| Formula | Space group | System | Theory | Result |
|---|---|---|---|---|
| GaCoGe | F4̄3m | - | HISS | bulk modulus 155 GPa |
| In₂Ni | Fm3̄m | +1% biaxial strain parallel to (001) | HSE | lowest optical phonon at the zone centre (negative if imaginary) 130.9 cm⁻¹ |